Simulation summary

ωB97M-V/SMD//B3LYP-D4 gives the aqueous oxidation of the Si-H bond of SiH2(CH3)-H (a cluster model of hydrogen-rich SiC or SiCO) by peracetic acid (3 further explicit waters, etchant at 1 mol/L, multistep oxidation) (remark: this method missed its lab check; the change with temperature is unreliable) a ΔG‡ at 80 °C (maximum rise in G from the reactants or any prior minimum) of 149.9 kJ mol⁻¹ and a log10(k_Eyring/s⁻¹) per bond at 80 °C with 1 mol/L etchant of -9.3.
DFT-PBEsol gives the band of the C-C stretch of CH3 bonded to C (mixed with the rock of CH3 bonded to C; the higher in wavenumber of 2 such; 3 modes per cell) at the reacting site after the step Si-H* + Hf(NEtMe)4 → Si-Hf(NEtMe)3* + HNEtMe on Si(111), with one H on each top Si atom (1.2 nm² cell) (remark: the product may have lower forms) an intensity-weighted average harmonic wavenumber of 1045 cm^-1.
r²SCAN+rVV10 predicts that the band of the Si-O stretch of OH bonded to Si (mixed with the bend of OH bonded to Si; motion of the slab's own bonds; the 2nd highest in wavenumber of 3 such; one mode per cell) at the reacting site after the step O-HfBr3* + H → O-HfBr2* + HBr (earlier: HfBr4 binds at O-H and loses Br as HBr) on hydroxylated α-cristobalite SiO₂(101) (single silanols, 4.9 OH/nm²) (1.6 nm² cell) (remark: not checked against measurements; the product may have lower forms) has an IIR per cell (E ⊥ surface) of 59 km/mol.
DFT-r2SCAN predicts that an O atom (bonded to 3 In; to 4 In without the defect; 1.88 Å from the defect) at interstitial H (charge +1; as a hydroxyl; nearest metals In at 2.6 Å, In at 2.6 Å, In at 2.6 Å, In at 2.8 Å and In at 3.4 Å) in amorphous In-Zn oxide (In:Zn = 5:1) (remark: not checked against measurements; a learned potential made the glass; without the cell's charged background, about 0.2 eV higher per unit of positive charge; with the core hole its sign may differ) has an initial-state O 1s binding energy relative to the average for oxygen in the defect-free film of -0.10 eV and an O 1s binding energy shift without final-state effects, relative to the same atom in the absence of the defect of 0.12 eV.
LAK on r²SCAN geometries gives a Zn atom (bonded to 4 O; 2.25 Å from the defect) at interstitial H (charge +1; as a hydroxyl; nearest metals Zn at 2.2 Å, In at 2.4 Å, In at 2.6 Å, Ga at 2.6 Å and In at 2.9 Å) in amorphous oxide with a metal composition of In:Ga:Zn = 3:1:1 (remark: such values missed their lab check; a learned potential made the glass) a ⁶⁷Zn quadrupolar coupling constant C_Q of 21.8 MHz.
PBEsol ΔSCF on r²SCAN+rVV10 geometries predicts that a C atom (bonded to 2 H, N and C; one of 4 alike) of intact adsorbed SiH2(NEt2)2 on hydroxylated m-HfO₂(1̄11) with terminal and bridging OH coverages of 2.3 and 2.3 nm⁻² (coverage 0.57 per nm²) (remark: not checked against measurements) has a C 1s CLS relative to the free SiH2(NEt2)2 molecule, C bound to 2 H, N and C of -1.00 eV.
DFT-r2SCAN gives an O atom (neighbours Zn at 1.99 Å (which has 4 O), Zn at 2.09 Å (4 O), In at 2.10 Å (5 O), In at 2.25 Å (6 O); 1.68 Å from the defect) at an O vacancy (charge +2; the missing O was bonded to 2 In and 2 Zn; nearest metals Zn at 1.9 Å, In at 1.9 Å, Zn at 2.0 Å, In at 2.5 Å and Zn at 3.0 Å) in amorphous In-Zn-O with In:Zn = 1:2 (remark: not checked against measurements; a learned potential made the glass; without the cell's charged background, about 0.2 eV higher per unit of positive charge; with the core hole its sign may differ) an initial-state O 1s binding energy relative to the average for oxygen in the defect-free film of 0.61 eV and an O 1s binding energy shift without final-state effects, relative to the same atom in the absence of the defect of 0.70 eV.
DD-r²SCAN gives a Br dopant on an O site in bixbyite In₂O₃ (Ia3̄) (net spin 1 μB at charge +2 and 0 μB at charge +1) (remark: from an extrapolated curve; such values missed their lab check) a lattice relaxation energy in charge state +2, starting from the relaxed structure of charge state +1 of 1.09 eV and a Huang–Rhys factor S for relaxation in charge state +2 from the geometry of charge state +1 of 51.
DFT-r2SCAN gives H_O (one H on an O site) in amorphous In-Ga-Sn oxide with In:Ga:Sn = 4:1:1 (mean over sites) (remark: a learned potential made the glass; not checked against measurements) a H incorporation energy per atom in the vacancy, referenced to H₂ gas, charge 0 when empty and +1 when filled, Fermi level at the CBM (negative is favorable) of -0.71 eV and a H incorporation energy per atom in the vacancy, referenced to H₂ gas, charge +2 when empty and +1 when filled, Fermi level at the CBM (negative is favorable) of -0.05 eV.
r²SCAN on HSE06 geometries gives a N–vacancy defect pair (N_O–V_Mg) in MgO (Fm3̄m) (charge 0, spin 1/2, about Cs symmetry, nucleus: O with 1 N at 1.42 Å and 3 Mg at 1.99 to 2.29 Å, 1.42 Å from the atom with the most spin) (remark: this charge is never the stable one; in a test radical the isotropic part was over 25% off the all-electron value) a ¹⁷O Fermi contact term of -35.1 MHz and an anisotropic part b of the ¹⁷O hyperfine interaction (A∥ = a_iso + 2b) of -34.8 MHz.
harmonic transition-state theory on rev-vdW-DF2 predicts that the step in which adsorbed RuO(OH) and adsorbed H react to give adsorbed RuO and adsorbed H₂O on Al/Ru-terminated RuAl(110) (remark: this method missed its lab check on barriers; the saddle is only one stage's, and another may be higher; DFT didn't follow the whole path) has a log10 of the forward rate constant in s⁻¹ at 200 °C, per site at unit coverages of -4.4, a log10 of the forward rate constant in s⁻¹ at 300 °C, per site at unit coverages of -1.1, a log10 of the forward rate constant in s⁻¹ at 400 °C, per site at unit coverages of 1.1 and a log10 kb (s⁻¹ per site, unit coverages) at 300 °C of 7.4.
DFT-r2SCAN gives a Cu–Si defect pair (Cu_Ga–Si_Ga) in zincblende GaAs (F4̄3m) (charge -1, Cs symmetry, local vibrational mode: the 2nd highest of 3) a fraction of the mode's kinetic energy localized on the defect's Si atom of 0.81, a mode kinetic energy fraction on As at 2.40 Å from the defect's Si of 0.08, a proportion of the vibrational mode's kinetic energy carried by an As neighbour 2.41 Å away from the Si of the defect (greater share of 2 such neighbours) of 0.04, a fraction of the mode's kinetic energy on an As atom 2.41 Å from the defect's Si (smaller fraction of 2 such atoms) of 0.04 and an angle between ⟨100⟩ and the displacement of the defect Si atom of 18 °.
HSE06 on r²SCAN geometries gives an O atom (bonded to 2 In, 1 Ga and 1 Zn at 1.95 to 2.30 Å) (the lower in coupling of 2 such) in amorphous oxide with a metal composition of In:Ga:Zn = 2:1:1 (defect-free, quenched sample 8) (remark: such values missed their lab check; a learned potential made the glass; the sign means little, as η is near 1) a nuclear quadrupole coupling constant C_Q of ¹⁷O of -2.07 MHz.
rev-vdW-DF2 predicts that Zn in place of one Ni atom 3.4 Å below the ferromagnetic Ni(100) surface has a z(Zn) − z(top atoms of clean surface) of -3.42 Å, an off-center displacement of Zn of 0.02 Å, a Zn–Ni nearest-neighbour distance of 2.48 Å, a Bader charge of the zinc atom of 0.28 e, a change in the total magnetic moment of the slab of -1.6 μB and a maximum host-atom displacement of 0.05 Å.
DFT-r2SCAN gives a Nb dopant on an In site in cubic InP (F4̄3m) (net spin 0 μB at charge +2 and 1 μB at charge +1) (remark: such energies were too low in their lab check) a vertical emission energy for radiative capture of an electron by the defect in charge state +2 of 0.74 eV, a vertical photoionization energy for electron emission from charge state +1 of 1.00 eV and a vertical excitation energy from the VBM to the defect level, initial charge state +2 of 0.29 eV.
RPBE//r²SCAN+rVV10 gives the etch step (*N)2(*NH)Si(NH2) + HCl(g) → (*N)2(*NH)SiCl + NH3(g) (HCl replacing NH2) on β-Si₃N₄(0001) surface with 6.0 NH₂ and 6.0 NH groups per nm² (1.50 nm² cell) (remark: r2SCAN+rVV10 missed its lab check on barriers; a higher saddle may lie on the way; the saddle covers only a later part of the step; the saddle covers only part of the step) an energy barrier of the back reaction from the adsorbed products of 1.86 eV.